We ran PBEsol on C substituting for N (site 1 of 2) in Zr4N3 (space group P-1) (1 in 12) and found that its substitution energy is 1.85 eV. When a Rb_Cs center in Cs₂NaWF₆ (space group Fm3̄m, No. 225) (1/6 substitution) is calculated with PBEsol, the substitution energy is 0.07 eV. We ran PET-OMat-S (machine-learned potential) on the (010) surface of BiInO3 (space group Pna21) (8.4 Å film) and found that its surface energy is 0.78 J/m². When the (101) Ni₂AuSn surface (space group I4/mmm, No. 139) (13.2-Å-thick slab) is calculated with vdW-DF3-opt1, the work function is 4.87 eV. We ran HSE06 on a V_O[0] center (3-fold site) in CaIn₂TiO₆ (space group R3, No. 146) (40-atom simulation cell, with respect to the elemental phases) (remark: doubtful: it includes the strain energy of another functional's geometry) and found that its formation energy is 4.51 eV. When an atomically thin sheet of HMnCl₃ (space group P1̄, No. 2) (N = 2 layers) is calculated with PBEsol+DMFT (remark: not the ground state), the largest lasting moment of a d shell in the paramagnet is 4.869 μB and the largest instantaneous moment of a d shell is 4.882 μB. When the (101) EuAgSeF surface (space group P4/nmm, No. 129) (11.1-Å-thick slab) is calculated with PBEsol, the surface energy is 0.68 J/m². When the (112̄0) MoMnGaC surface (space group P3̄m1, No. 164) (4.4-Å-thick slab) is calculated with HSE12, the density of states within about 0.2 eV of the Fermi level is 0.195 states/eV per atom, the spin polarisation near the Fermi level is 48.33 % and the largest spin moment on one atom is 3.726 μB. We ran LDA on VNi (space group P4/mmm, No. 123) and found that its density of states within about 0.2 eV of the Fermi level is 0.915 states/eV per atom and its mean Fermi velocity is 3.673 10⁵ m/s. We ran HSE06 on a Sn_Sc center in ScInN₂ (space group Pmc2₁, No. 26) (1/8 substitution) and found that its calculated widest gap near the Fermi level is 2.445 eV and its calculated gap between filled and empty levels is 0.000 eV. We ran PBEsol on a Pd_Ni[0] center (next to 12 Ni) in PdNi₇ (space group Fm3̄m, No. 225) (32 atoms/cell) and found that its density of states within about 0.4 eV of the Fermi level is 1.498 states/eV per atom, its spin polarisation near the Fermi level is -62.47 %, its net spin moment of the cell is 18.65 μB and its largest spin moment on one atom is 0.732 μB. When MgBeSi2As4 (space group I-4) is calculated with evGW0@r2SCAN, the calculated widest gap near the Fermi level is 1.614 eV and the calculated gap between filled and empty levels is 1.614 eV.